With HSE06, we obtain for the complex formed by B replacing C and O replacing C (B$_\text{C}$–O$_\text{C}$) in 4H-carborundum (4H polytype, charge 0, spin 1/2, on the hexagonal site of C and the quasi-cubic site of C, about Cs symmetry, nucleus: C with 4 Si at 1.87 to 1.89 Å, 4.62 Å from the atom with the most spin) a smallest-magnitude principal value of the ¹³C hyperfine tensor of 14.9 MHz, a middle principal component of the carbon-13 HFC tensor (ordered by magnitude) of 15.0 MHz, an A(¹³C) principal value (largest in magnitude) of 20.1 MHz and a core spin-polarisation contribution to the ¹³C Fermi contact term of -1.48 MHz.